First-principles data

Calculations on BH2Cl on Ni(111) with rev-vdW-DF2 yield a minimum adsorbate–surface B–Ni distance of 2.01 angstrom, a minimum adsorbate–surface H–Ni distance of 1.68 angstrom, a minimum adsorbate–surface Cl–Ni distance of 2.38 angstrom, an intramolecular B–H bond length of the adsorbed species of 1.30 angstrom and an intramolecular B–Cl bond length of the adsorbed species of 1.85 angstrom.

Calculations on gaseous MnCl3⁻ (sextet, anion of: manganese trichloride) with ωB97X-D3(BJ) yield a harmonic vibrational frequency of mode 1 of 6 (ascending order) of 86 cm^-1, a harmonic vibrational frequency of mode 2 of 6 (ascending order) of 86 cm^-1, a harmonic vibrational frequency of mode 3 of 6 (ascending order) of 108 cm^-1, a harmonic vibrational frequency of mode 4 of 6 (ascending order) of 282 cm^-1, a harmonic vibrational frequency of mode 5 of 6 (ascending order) of 354 cm^-1 and a harmonic vibrational frequency of mode 6 of 6 (ascending order) of 354 cm^-1.

With optB88-vdW//rev-vdW-DF2, we obtain for (CH3)3CN(ads) → CH3C(CH2)(CH3)N(ads) + H(ads) on ε-TaN(10-11) (N termination) (remark: not checked against measurements) a Δ_rE for separately adsorbed species of -0.47 eV.

Calculations on a freestanding (0001) thin film (t = 0.64 nm) of hexagonal Ru (space group P63/mmc) (3 ML thick) with PBEsol on rescaled r²SCAN geometries (remark: not checked against measurements) yield a per-atom excess energy E_exc vs. bulk (0 K) of 0.766 eV/atom and a (E − E_bulk)/A at 0 K (A the nominal surface area) of 2.93 J m⁻².